| Formula | Case | Method | Remark | Magnitude of the vacuum potential step across the slab [eV] |
|---|---|---|---|---|
| a free-standing (-111) film of 3 cation layers cut from monoclinic (P21/c) ZrO2 | with 4 H2O taken up on each face per 44 Å² cell | PBEsol on r²SCAN+rVV10 geometries | not checked against measurements; some molecules are loosely bound and turn easily; sensitive to the arrangement of H | 0.92 |
| freestanding (001)-oriented nonpolar Pbcn HfO2 thin film with a thickness of 6 cation layers | Miller indices referred to a 4.9 × 5.7 × 5.2 Å cell, 2 H2O adsorbed per 28 Å² surface cell on each side | LDA on r²SCAN+rVV10 geometries | not checked against measurements; sensitive to the arrangement of H | 0.00 |
| isolated slab with 5 metal-atom layers built from bulk P21/c Hf0.5Zr0.5O2 in the (111) orientation | cations ordered in alternating Hf and Zr planes, 5 H2O per surface, in-plane cell area 49 Å² | PBEsol on r²SCAN+rVV10 geometries | not checked against measurements; some molecules are loosely bound and turn easily; sensitive to the arrangement of H | 0.08 |